DFT results

single Br atom on free-standing monolayer 1H-MoS₂ with two S vacancies, one per face, as close together as possible by r2SCAN+rVV10 (remark: bonds of the sheet break open; new bonds form within the sheet; the atom probably desorbs more easily than it passes) -> ΔZPE of the barrier for passing through the sheet, from the landing site 0.00 eV
one P atom on isolated single-layer h-BN with a tetravacancy (N + 3 nearest neighbours) whose 6 rim atoms are O-substituted by r2SCAN+rVV10 (remark: the atom probably desorbs more easily than it passes; assumes that the spin changes freely) -> ΔZPE of the barrier for passing through the sheet, from the landing site 0.02 eV